First-principles data

L12 MnPt3 / GGA-PBEsol / density of states within about 0.4 eV of the Fermi level 0.841 states/eV per atom / spin polarisation near the Fermi level 37.93 % / largest spin moment on one atom 3.768 μB [experiment: ordered moment 3.64 μB (Cu3Au type, for Mn)]
CaCuAs (space group P-6m2) / HSE (remark: doubtful: it includes the strain energy of another functional's geometry) / energy of formation -0.89 eV per atom
HfMoS2TeSe (space group Imm2) / r²SCAN / volume 23.4 Å³ per atom
cadmoselite (CdSe), C atom occupying a Se lattice site (C_{Se}), sublattice concentration 1/18 / HSE (remark: doubtful) / calculated widest gap near the Fermi level 0.806 eV [experiment: undoped CdSe (P63mc): band gap 1.7 eV (bulk)]
La2Ir3AgGa4 (space group P-4m2), neutral missing Ga atom (v_{Ga}) (site 3 of 3), cell size N_atoms = 30 / GGA-PBEsol / density of states within about 0.4 eV of the Fermi level 0.632 states/eV per atom
hcp Al(10-11) surface, thickness t = 6.5 Å / HSE / calculated band gap 0.00 eV [experiment: bulk Al (Fm-3m): band gap 0 eV (a metal, no gap)]
SrIrSi (space group P213) / HISS / density of states within about 0.4 eV of the Fermi level 0.482 states/eV per atom
MoCoGa(1 1 0) surface (space group I4mm), thickness t = 13.7 Å / r²SCAN+rVV10 / net moment 0.38 μB per atom